wurtzite GaN (space group P63mc), Na on Ga's site, charge -1, spin 1/2, about Cs symmetry, nucleus: Ga with 4 N at 1.93 to 1.95 Å, 1.95 Å from the atom with the most spin
functional: r2SCAN on HSE06 geometries
remark: the isotropic part lacks core polarization; in a test radical the isotropic part was over 25% off the all-electron value
Fermi contact term for ⁶⁹Ga: -91.1 MHz
axial hyperfine coupling constant b of ⁶⁹Ga (with A∥ = a + 2b): 2.33 MHz

beta-Ga2O3 (space group C2/m), vacancy of Ga, charge +1, spin 1, on the Ga site with 4 O at a mean 1.84 Å, about C1 symmetry, nucleus: Ga with 4 O at 1.80 to 1.99 Å, 6.39 Å from the atom with the most spin
functional: r2SCAN on HSE06 geometries
remark: a lower, rearranged state exists; the state is in doubt; the isotropic part lacks core polarization; in a test radical the isotropic part was over 25% off the all-electron value
Fermi contact term for ⁶⁹Ga: -18.5 MHz
axial hyperfine coupling constant b of ⁶⁹Ga (with A∥ = a + 2b): 0.70 MHz

3C-gallium monophosphide, vacancy–vacancy defect pair (Vac_P–Vac_Ga), charge +1, spin 1/2, about Cs symmetry, nucleus: Ga with 4 P at 2.34 to 2.41 Å, 5.77 Å from the atom with the most spin, mean of 2 alike
functional: PBEsol on HSE06 geometries
remark: the isotropic part lacks core polarization
Fermi contact term for ⁶⁹Ga: 40.9 MHz
axial hyperfine coupling constant b of ⁶⁹Ga (with A∥ = a + 2b): 5.74 MHz

InGaZnO4 (space group P2/m), Hf on In's site next to interstitial O, Ga and Zn ordered in rows, charge 0, spin 1/2, on the In site with 6 O at a mean 2.19 Å, about Cs symmetry, nucleus: Ga with 5 O at 1.87 to 2.16 Å, 4.45 Å from the atom with the most spin, mean of 2 alike
functional: HSE06
remark: this charge is never the stable one; the isotropic part lacks core polarization
Fermi contact term for ⁶⁹Ga: -1.98 MHz
axial hyperfine coupling constant b of ⁶⁹Ga (with A∥ = a + 2b): 0.20 MHz

cubic gallium monoarsenide, vacancy–vacancy defect pair (Vac_Ga–Vac_As), charge +1, spin 1/2, about Cs symmetry, nucleus: Ga with 4 As at 2.41 to 2.51 Å, 4.6 Å from the atom with the most spin, mean of 2 alike
functional: DD-PBE0 on HSE06 geometries
remark: sensitive to the k-mesh; rough, as it's sensitive to the k-mesh; the isotropic part lacks core polarization
Fermi contact term for ⁶⁹Ga: -13.9 MHz
axial hyperfine coupling constant b of ⁶⁹Ga (with A∥ = a + 2b): -0.38 MHz